Calculated properties

HSE06 predicts that the Cl-Ga pair (ClC–GaSi) in 4H-silicon carbide (4H polytype, charge +1, spin 1/2, on the hexagonal site of C and the hexagonal site of Si, about Cs symmetry, nucleus: Cl with 3 Si at 2.22 to 2.47 Å and 1 Ga at 2.36 Å, part of the defect, 2.47 Å from the atom with the most spin) (remark: the sign means little, as η is near 1) has an eQV_zz/h for ³⁵Cl of 13.3 MHz and a η of 0.99.

LAK on r²SCAN geometries predicts that an O atom (bonded to 3 In and 1 Zn; 2.99 Å from the defect) at interstitial H (charge -1; as H on metal; nearest metals In at 1.9 Å, In at 2.0 Å, Zn at 2.3 Å, Zn at 2.8 Å and In at 3.2 Å) in amorphous In-Ga-Zn oxide (In:Ga:Zn = 3:1:2) (remark: such values missed their lab check; a learned potential made the glass; usually not the lowest form at this charge) has an oxygen-17 quadrupolar coupling C_Q of -1.53 MHz.

HSE06-D3(BJ)//r²SCAN+rVV10 predicts that the reaction N-GaEt2* + NH3 + NH3 → N-GaEt(NH2)* + C2H6 + NH3 (co-reactant's ligand exchange; following N-H* + GaEt3 → N-GaEt2* + C2H6; the grafted Ga is bonded to one N and one NH2 of the surface) on β-Si₃N₄(0001) surface with 6.0 NH₂/nm² and 6.0 NH/nm² (1.50 nm² surface cell) (remark: not checked against measurements) has an Eco-ads (both molecules, before reaction), negative if bound of -0.81 eV, a ΔE_rxn (separated reactants → separated products, best site found) of -0.79 eV and a ΔE_rxn from separated reactants to products still adsorbed on the surface of -0.84 eV.

HISS predicts that interstitial H near the interface of SiO2 on relaxed Si0.25Ge0.75(001) (d = 0.4 Å from interface 1 into Si₀.₂₅Ge₀.₇₅, q = +1: 2 Si neighbours, q = -1: 1 Si neighbours) (remark: one site in one model; its rebonding leaves an atom further out short of a bond; the same calculation in HSE06 missed its lab check) has an energy of the +1/-1 transition level relative to the valence-band edge of Si₀.₂₅Ge₀.₇₅ of 0.71 eV.

DLPNO-CCSD(T)/CBS//B3LYP-D4 plus ωB97M-V/SMD solvation gives the splitting of the silicon model compound Si(SiH₃)F₂-SiH₃ at the Si-Si bond by the OH⁻ anion in water (1 extra explicit H2O, 1 M etchant, associative mechanism) (remark: this method missed its lab check; with so few waters the barrier may be far off) a Gibbs free energy barrier at 25 °C (largest rise from the reactants or any preceding minimum) of 36.6 kJ mol⁻¹ and a log10(k_Eyring/s⁻¹) per bond at 25 °C with 1 mol/L etchant of 6.4.

r²SCAN+rVV10//rev-vdW-DF2 predicts that the reaction Rh(EtCp)(cod)* → Rh(cyclo[CCH2CH2CHCHCH2CH2CH])(EtCp)* + H* on Rh(211) precovered with 1.1 (EtCp) per nm² (1.78 nm² cell, cod: 1,5-cyclooctadiene) (remark: the same calculation in rev-vdW-DF2 missed its lab check on clean surfaces' barriers; an adsorbate's ring lies on the surface, and has nearly left its metal; DFT didn't follow the whole path; the slab's lower magnetic state isn't used) has an energy barrier for the surface reaction from the adsorbed initial state of 0.19 eV.

RPBE//rev-vdW-DF2 predicts that O₃(ads) on Ru(0001) at a preadsorbed 1,5-COD coverage of 1.3 nm⁻² (1.59 nm² cell, cod: 1,5-cyclooctadiene) (remark: the same calculation in rev-vdW-DF2 missed its lab check on clean surfaces; includes a transfer of charge that depends on the cell, and is probably overstated; an adsorbed state may be short-lived; only a state on top of the layer, and a chemisorbed one may have been missed; it may split as it lands) has an adsorption energy ΔE_ads (exothermic negative) of -0.60 eV.

r²SCAN+rVV10 gives the etch step (*Ge)GeF3 + HF(g) + H2O(g) → *GeH + GeF4(g) + H2O(g) (HF breaking the last Ge-Ge back bond, with H2O as the proton's relay; once the site has reacted with 2 HF) on Ge(111), with one H on each top Ge atom (1.25 nm² cell) a zero-point correction ΔE_ZPE to the adsorption energy of the co-adsorbed reactant pair of 0.18 eV.

RPBE//r²SCAN+rVV10 predicts that the removal of one surface atom as AgO(g) on O-adsorbed Ag(111) (θ = 4.6 O/nm², initially adsorbate-free surface) (surface unit cell of 0.86 nm²) (remark: not checked against measurements; a rebuilt layer, which a real surface needn't reach; an upper bound) has an energy of removal at the most favourable site found, using surface ligands where any are needed of 2.95 eV.

r²SCAN+rVV10//rev-vdW-DF2 predicts that the reaction HfCpCl3(g) → 1/4 HfC(s) + 7/2 C(s) + 3/4 HfCl4(g) + 5/4 CH4(g) (remark: this method missed its lab check, putting depositions too far uphill) has a reaction energy from total electronic energies of -1.40 eV, a reaction free energy at 200 °C with each gas at 1 bar of -1.96 eV, a reaction free energy at 300 °C with each gas at 1 bar of -2.06 eV and a reaction free energy at 400 °C with each gas at 1 bar of -2.15 eV.

HSE06 on r²SCAN geometries gives an O atom (bonded to 1 Ga and 3 Zn at 1.86 to 2.03 Å) in amorphous oxide with a metal composition of In:Ga:Zn = 1:3:6 (quenched structure 6, no defects) (remark: such values missed their lab check; a learned potential made the glass) an oxygen-17 quadrupolar coupling C_Q of 3.06 MHz.

PBEsol on HSE06 geometries gives an interstitial Rh atom (Rhᵢ) in gallium nitride (GaN) (charge 0, spin 1/2, about C1 symmetry, nucleus: Ga with 4 N at 1.85 to 1.95 Å, 3.52 Å from the atom with the most spin) a CQ(⁶⁹Ga) of -15.6 MHz and a site spin magnetisation (Voronoi-cell integration) of 0.015 electrons.

LAK on r²SCAN geometries gives an O atom (bonded to 3 Ga; 2.64 Å from the defect) at an O vacancy holding one H (charge -1; as H on metal; the missing O was bonded to 3 Ga; nearest metals Ga at 1.6 Å, Ga at 1.7 Å, Ga at 2.2 Å, Ga at 3.2 Å and Ga at 3.3 Å) in gallium zinc oxide (amorphous, 5 Ga per 1 Zn) (remark: such values missed their lab check; a learned potential made the glass; metals trap two of the electrons) an oxygen-17 quadrupolar coupling C_Q of 5.11 MHz.

HSE06 predicts that diffusion of interstitial S in gallium phosphide (GaP) (path: the lowest for long-range travel, charge 0) (remark: not checked against measurements) has a migration barrier Em of 0.93 eV, a volume of migration, defined as +∂Em/∂p of 2.6 Å^3, a biaxial strain sensitivity of the activation energy for migration, (001) plane, tension positive, signed minimum over orientations of -45 meV/%, a highest slope of migration energy vs. tensile biaxial strain in the (001) plane among hop orientations of 41 meV/%, a (∂Em/∂ε)_min over orientations, uniaxial stress along [110], tension positive of -38 meV/% and a largest (most positive) strain coefficient of the migration energy among orientations, under uniaxial tension along [110] of 78 meV/%.

G0W0@ωB97X-D3(BJ)//ωB97X-D3(BJ) gives gaseous SnMe(OH)2 (name: dihydroxo(methyl)tin) (remark: not checked against measurements) an IE of occupied level 7, numbered from the top with degenerate levels merged of 12.2 eV, an IE of occupied level 8, numbered from the top with degenerate levels merged of 13.4 eV, an IE of occupied level 9, numbered from the top with degenerate levels merged of 13.9 eV, an IE of occupied level 10, numbered from the top with degenerate levels merged of 14.6 eV, an IE of occupied level 11, numbered from the top with degenerate levels merged of 16.1 eV and an IE of occupied level 12, numbered from the top with degenerate levels merged of 17.1 eV.

rev-vdW-DF2 predicts that the reaction MoF6* → MoF5* + F* on Si-terminated tetragonal MoSi2(112) precovered with 7.3 H per nm² (1.24 nm² cell) (remark: the surface itself rearranges; the layer rearranges into a higher form than its reference, and a lower one may exist; the saddle is mainly another motion than the bond's breaking) has an E_ZPE(TS) − E_ZPE(IS) of 0.00 eV.